Simulation summary

Sr2OsBiO6 (R-3), on the lattice of Ba2OsBiO6 by LAK (remark: doubtful: the run may have ended in a false, metastable or unconverged electronic or spin state) → net magnetization 0.00 Bohr magnetons per atom
FePd₇ (Fm-3m, #225), +2.25% biaxial strain in the (110) plane by r²SCAN → net magnetization 0.74 Bohr magnetons per atom
CaMnAsH (P4/nmm) by v2-sregTM → net magnetization 0.45 Bohr magnetons per atom
NiCo (Pm-3m, #221) by LDA → net magnetization 1.12 Bohr magnetons per atom [measured: NiCo (Fm-3m): saturation moment per atom 1.2 μB (extrapolated to 0 K and infinite field, magnetic induction)]